{"formula": "one Co atom on free-standing graphene with a divacancy whose 4 rim atoms are each terminated by one H", "xc": "HSE06+rVV10 on r2SCAN+rVV10 geometries", "remark": "the same calculation in r2SCAN+rVV10 missed its lab check", "E_ads at the most favorable site, referenced to the isolated atom, positive for binding [eV]": 0.64, "penetration transition-state energy vs. free atom [eV]": 0.54, "energy of the most strongly bound site measured from the adatom state on the pristine sheet [eV]": -0.36, "saddle-point energy for permeation through the sheet, relative to an adatom on the pristine sheet [eV]": 0.82}
{"formula": "one Ir atom on free-standing monolayer h-BN with a four-atom hole (one N and its three neighbours) whose 6 rim atoms each carry one H", "xc": "rev-vdW-DF2 on r2SCAN+rVV10 geometries", "remark": "the same calculation in r2SCAN+rVV10 missed its lab check; a lower state that displaces an atom of the sheet isn't counted", "E_ads at the most favorable site, referenced to the isolated atom, positive for binding [eV]": 1.52, "energy of the most strongly bound site measured from the adatom state on the pristine sheet [eV]": -0.53}
{"formula": "one Bi atom on free-standing monolayer 1T-ZrS2 with one S vacancy in the upper face", "xc": "HSE06+rVV10 on r2SCAN+rVV10 geometries", "remark": "the same calculation in r2SCAN+rVV10 missed its lab check; may not be converged", "E_ads at the most favorable site, referenced to the isolated atom, positive for binding [eV]": 2.96, "penetration transition-state energy vs. free atom [eV]": 0.81, "energy of the most strongly bound site measured from the adatom state on the pristine sheet [eV]": -2.40, "saddle-point energy for permeation through the sheet, relative to an adatom on the pristine sheet [eV]": 1.37}
{"formula": "Cu", "sg": "Fm-3m, #225", "case": "interstitial-substitutional N-P pair (P on the Cu site), 108-atom host supercell", "xc": "PBEsol on rescaled r2SCAN geometries", "remark": "not checked against measurements", "E_bind for the most energetically favourable geometry found (positive if bound) [eV]": 0.448}
{"formula": "one Ga atom on free-standing monolayer 1T-SnS2 with one S vacancy in the upper face", "xc": "r2SCAN+rVV10", "remark": "this method missed its lab check", "E_ads at the most favorable site, referenced to the isolated atom, positive for binding [eV]": 3.30, "penetration transition-state energy vs. free atom [eV]": -1.58, "E_f at the lowest-energy site (μ_Ga = bulk Ga) [eV]": -0.27, "energy at the through-sheet saddle point with respect to bulk gallium [eV]": 1.45, "energy of the most strongly bound site measured from the adatom state on the pristine sheet [eV]": -1.05, "saddle-point energy for permeation through the sheet, relative to an adatom on the pristine sheet [eV]": 0.67}
{"formula": "isolated Cu atom on a suspended pristine 1T-ZrS2 monolayer", "xc": "rev-vdW-DF2 on r2SCAN+rVV10 geometries", "remark": "the same calculation in r2SCAN+rVV10 missed its lab check", "E_ads at the most favorable site, referenced to the isolated atom, positive for binding [eV]": 2.86}
{"formula": "individual Pd atom on a free-standing 1H-WSe2 membrane with a single-atom W vacancy", "xc": "HSE06+rVV10 on r2SCAN+rVV10 geometries", "remark": "the same calculation in r2SCAN+rVV10 missed its lab check", "E_ads at the most favorable site, referenced to the isolated atom, positive for binding [eV]": 6.17, "penetration transition-state energy vs. free atom [eV]": -6.13, "energy of the most strongly bound site measured from the adatom state on the pristine sheet [eV]": -4.29, "saddle-point energy for permeation through the sheet, relative to an adatom on the pristine sheet [eV]": -4.24}
{"formula": "one copper atom on an unsupported 1H-phase MoTe2 monolayer with one tellurium vacancy on the upper side", "xc": "rev-vdW-DF2 on r2SCAN+rVV10 geometries", "remark": "the same calculation in r2SCAN+rVV10 missed its lab check", "E_ads at the most favorable site, referenced to the isolated atom, positive for binding [eV]": 3.31, "energy of the most strongly bound site measured from the adatom state on the pristine sheet [eV]": -2.01}
{"formula": "one In atom on a perfect, vacancy-free 1H-MoTe2 ML sheet (freestanding)", "xc": "HSE06+rVV10 on r2SCAN+rVV10 geometries", "remark": "the same calculation in r2SCAN+rVV10 missed its lab check", "E_ads at the most favorable site, referenced to the isolated atom, positive for binding [eV]": 1.45, "penetration transition-state energy vs. free atom [eV]": 1.13}
{"formula": "one tungsten atom on an unsupported 1H-phase MoTe2 monolayer with one tellurium vacancy on the upper side", "xc": "r2SCAN+rVV10", "remark": "this method missed its lab check", "E_ads at the most favorable site, referenced to the isolated atom, positive for binding [eV]": 6.12, "penetration transition-state energy vs. free atom [eV]": -1.60, "E_f at the lowest-energy site (μ_W = bulk W) [eV]": 2.24, "energy at the through-sheet saddle point with respect to bulk tungsten [eV]": 6.76, "energy of the most strongly bound site measured from the adatom state on the pristine sheet [eV]": -4.47, "saddle-point energy for permeation through the sheet, relative to an adatom on the pristine sheet [eV]": 0.05}
{"formula": "one Pt atom on free-standing graphene with a single C vacancy under 6% biaxial tensile strain", "xc": "rev-vdW-DF2 on r2SCAN+rVV10 geometries", "remark": "the same calculation in r2SCAN+rVV10 missed its lab check", "E_ads at the most favorable site, referenced to the isolated atom, positive for binding [eV]": 8.88, "penetration transition-state energy vs. free atom [eV]": -7.87, "energy of the most strongly bound site measured from the adatom state on the pristine sheet [eV]": -6.57, "saddle-point energy for permeation through the sheet, relative to an adatom on the pristine sheet [eV]": -5.55}
{"formula": "Al", "sg": "Fm-3m", "case": "H-O pair (interstitial H and interstitial O), 108-site supercell, 3.43 Å apart, sharing no host neighbours, H beside 4 Al, O beside 4 Al", "xc": "PBEsol on rescaled r2SCAN geometries", "remark": "not checked against measurements; takes r2SCAN's k-mesh correction, which is too large for this functional", "binding energy of the complex (positive if association is favoured) [eV]": 0.015}